Calculated properties

| Compound | System | Theory | Remark | Result |
|---|---|---|---|---|
| amorphous Si₃N₄ with 4.3×10¹⁴ cm⁻² NH₂ and 4.3×10¹⁴ cm⁻² NH | W(CO)6 adsorbed, 1.16 nm² cell | transition-state theory on HSE06-D3(BJ)//r2SCAN+rVV10 | not checked against measurements; one patch of a glass that a learned potential made; the slab has a lower form | Arrhenius activation energy of molecular desorption at 250 °C 0.61 eV; log10[k_des,mol (s⁻¹)] at 150 °C 9.6; log10[k_des,mol (s⁻¹)] at 250 °C 11.0; log10[k_des,mol (s⁻¹)] at 350 °C 11.9; log10[k_des,mol (s⁻¹)] at 450 °C 12.6 |
| amorphous SiO2 with 4.1 OH per nm² | MoO2Br2 adsorbed on a full inhibitor layer of bis(dimethylamino)dimethylsilane (bound by SiMe2(NMe2)2 + H* → SiC4H12N* + C2H7N; 2.1 per nm²), 1.45 nm² cell | transition-state theory on rev-vdW-DF2//r2SCAN+rVV10 | not checked against measurements; one patch of a glass that a learned potential made; the slab has a lower form; with estimated vibrations | Arrhenius activation energy of molecular desorption at 400 °C 0.69 eV; log10[k_des,mol (s⁻¹)] at 250 °C 11.5; log10[k_des,mol (s⁻¹)] at 400 °C 13.0 |
| bare molybdenum(110) | butyltrihydroxysilane adsorbed, 1.12 nm² cell | transition-state theory on optB88-vdW//r2SCAN+rVV10 | not checked against measurements | Arrhenius activation energy of molecular desorption at 250 °C 1.70 eV; log10[k_des,mol (s⁻¹)] at 150 °C 0.4; log10[k_des,mol (s⁻¹)] at 250 °C 4.3; log10[k_des,mol (s⁻¹)] at 350 °C 6.9; log10[k_des,mol (s⁻¹)] at 450 °C 8.8 |
| bare TiN(100) | RuO4 adsorbed on a full inhibitor layer of butylamine (bound by BuNH2 → C4H10N* + ½ H2; 5.6 per nm²), less one molecule per cell,, 1.78 nm² cell | transition-state theory on rev-vdW-DF2//r2SCAN+rVV10 | not checked against measurements; the adsorbed precursor has a lower state, perhaps behind a barrier; with estimated vibrations | Arrhenius activation energy of molecular desorption at 250 °C 2.60 eV; log10[k_des,mol (s⁻¹)] at 150 °C -13.3; log10[k_des,mol (s⁻¹)] at 250 °C -7.3; log10[k_des,mol (s⁻¹)] at 350 °C -3.3 |
| amorphous Al2O3 with 7.2 OH per nm² | MoO2Br2 adsorbed on a full inhibitor layer of aniline (bound by aniline + OH* → C6H6N* + H2O; 4.5 per nm²), less one molecule per cell,, 1.11 nm² cell | transition-state theory on optB88-vdW//r2SCAN+rVV10 | not checked against measurements; one patch of a glass that a learned potential made; the slab has a lower form; with estimated vibrations | Arrhenius activation energy of molecular desorption at 400 °C 0.76 eV; log10[k_des,mol (s⁻¹)] at 250 °C 10.7; log10[k_des,mol (s⁻¹)] at 400 °C 12.4 |
| bare ruthenium(0001) | MoO2Cl2 adsorbed, 1.01 nm² cell | transition-state theory on r2SCAN+rVV10 | the adsorbed molecule has a nearly broken bond | Arrhenius activation energy of molecular desorption at 250 °C 3.57 eV; base-10 logarithm of the Arrhenius A factor for non-dissociative desorption in s⁻¹ at 250 °C 17.8; log10[k_des,mol (s⁻¹)] at 150 °C -24.7; log10[k_des,mol (s⁻¹)] at 250 °C -16.5; log10[k_des,mol (s⁻¹)] at 350 °C -11.0; log10[k_des,mol (s⁻¹)] at 450 °C -7.1 |
| bare copper(111) | benzenethiol adsorbed, 0.88 nm² cell | transition-state theory on rev-vdW-DF2//r2SCAN+rVV10 | this method missed its lab check on desorption | Arrhenius activation energy of molecular desorption at 250 °C 0.77 eV; log10[k_des,mol (s⁻¹)] at 150 °C 7.9; log10[k_des,mol (s⁻¹)] at 250 °C 9.7; log10[k_des,mol (s⁻¹)] at 350 °C 10.9; log10[k_des,mol (s⁻¹)] at 450 °C 11.7 |
| amorphous HfO2 with 6.7 OH per nm² | SiH4 adsorbed, 1.19 nm² cell | transition-state theory on optB88-vdW//r2SCAN+rVV10 | not checked against measurements; one patch of a glass that a learned potential made | Arrhenius activation energy of molecular desorption at 250 °C 0.32 eV; log10[k_des,mol (s⁻¹)] at 150 °C 10.4; log10[k_des,mol (s⁻¹)] at 250 °C 11.2; log10[k_des,mol (s⁻¹)] at 350 °C 11.7; log10[k_des,mol (s⁻¹)] at 450 °C 12.0 |
| bare tungsten(110) | bis(tert-butylimido)bis(dimethylamido)molybdenum adsorbed on a full inhibitor layer of acetylacetone (enol) (bound by Hacac → C5H7O2* + ½ H2; 2.7 per nm²), 1.48 nm² cell | transition-state theory on optB88-vdW//r2SCAN+rVV10 | not checked against measurements; with estimated vibrations | Arrhenius activation energy of molecular desorption at 250 °C 0.96 eV; log10[k_des,mol (s⁻¹)] at 150 °C 8.2; log10[k_des,mol (s⁻¹)] at 250 °C 10.4; log10[k_des,mol (s⁻¹)] at 350 °C 11.9 |
| amorphous TiO2 with 4.1 OH per nm² | (cyclopentadienyl)tris(dimethylamido)hafnium adsorbed, 1.46 nm² cell | transition-state theory on HSE06-D3(BJ)//r2SCAN+rVV10 | not checked against measurements; one patch of a glass that a learned potential made; the adsorbed molecule has a nearly broken bond | Arrhenius activation energy of molecular desorption at 250 °C 1.82 eV; log10[k_des,mol (s⁻¹)] at 150 °C 0.4; log10[k_des,mol (s⁻¹)] at 250 °C 4.6; log10[k_des,mol (s⁻¹)] at 350 °C 7.4; log10[k_des,mol (s⁻¹)] at 450 °C 9.4 |
| Cu₂O(100) with 5.6 bridging OH/nm² (model of native copper oxide) | bis(ethylcyclopentadienyl)ruthenium adsorbed on a full inhibitor layer of butanethiol (bound by BuSH + OH* → C4H9S* + H2O; 5.6 per nm²), less one molecule per cell,, 1.43 nm² cell | transition-state theory on HSE06-D3(BJ)//r2SCAN+rVV10 | not checked against measurements; with estimated vibrations | Arrhenius activation energy of molecular desorption at 250 °C 0.56 eV; log10[k_des,mol (s⁻¹)] at 150 °C 11.5; log10[k_des,mol (s⁻¹)] at 250 °C 12.8 |
| amorphous Ta₂O₅ surface bearing 4.7 OH groups per nm² | MoCl5 adsorbed on a full inhibitor layer of acetic acid (bound by AcOH + OH* → C2H3O2* + H2O; 3.9 per nm²), 1.27 nm² cell | transition-state theory on HSE06-D3(BJ)//r2SCAN+rVV10 | not checked against measurements; one patch of a glass that a learned potential made; the slab has a lower form; with estimated vibrations | Arrhenius activation energy of molecular desorption at 400 °C 1.39 eV; log10[k_des,mol (s⁻¹)] at 250 °C 3.5; log10[k_des,mol (s⁻¹)] at 400 °C 6.5; log10[k_des,mol (s⁻¹)] at 550 °C 8.4 |
| hydroxylated m-ZrO₂(-111) with 4.5 bridging OH/nm² | acetylacetone (enol) adsorbed, 1.33 nm² cell | transition-state theory on r2SCAN+rVV10 | not checked against measurements | Arrhenius activation energy of molecular desorption at 250 °C 1.16 eV; base-10 logarithm of the Arrhenius A factor for non-dissociative desorption in s⁻¹ at 250 °C 18.5; log10[k_des,mol (s⁻¹)] at 150 °C 4.6; log10[k_des,mol (s⁻¹)] at 250 °C 7.2; log10[k_des,mol (s⁻¹)] at 350 °C 9.0; log10[k_des,mol (s⁻¹)] at 450 °C 10.3 |
| bare platinum(111) | bis(tert-butylimido)bis(dimethylamido)molybdenum adsorbed, 1.07 nm² cell | transition-state theory on r2SCAN+rVV10 | its electronic state is in doubt | Arrhenius activation energy of molecular desorption at 250 °C 3.77 eV; base-10 logarithm of the Arrhenius A factor for non-dissociative desorption in s⁻¹ at 250 °C 24.3; log10[k_des,mol (s⁻¹)] at 150 °C -20.6; log10[k_des,mol (s⁻¹)] at 250 °C -12.0; log10[k_des,mol (s⁻¹)] at 350 °C -6.1; log10[k_des,mol (s⁻¹)] at 450 °C -2.0 |
| a-MoO₃ surface (4.1 OH nm⁻²) representing the native oxide of molybdenum | pyridine adsorbed, 1.46 nm² cell | transition-state theory on HSE06-D3(BJ)//r2SCAN+rVV10 | not checked against measurements; one patch of a glass that a learned potential made | Arrhenius activation energy of molecular desorption at 250 °C 0.82 eV; log10[k_des,mol (s⁻¹)] at 150 °C 7.7; log10[k_des,mol (s⁻¹)] at 250 °C 9.6; log10[k_des,mol (s⁻¹)] at 350 °C 10.8; log10[k_des,mol (s⁻¹)] at 450 °C 11.7 |
| bare cobalt(0001) | bis(ethylcyclopentadienyl)ruthenium adsorbed on a full inhibitor layer of bis(dimethylamino)dimethylsilane (bound by SiMe2(NMe2)2 → SiC6H17N2* + ½ H2; 0.7 per nm²), 1.47 nm² cell | transition-state theory on rev-vdW-DF2//r2SCAN+rVV10 | not checked against measurements; the inhibitors move aside, over an unknown barrier; with estimated vibrations | Arrhenius activation energy of molecular desorption at 250 °C 0.63 eV; log10[k_des,mol (s⁻¹)] at 150 °C 10.6; log10[k_des,mol (s⁻¹)] at 250 °C 12.1; log10[k_des,mol (s⁻¹)] at 350 °C 13.1 |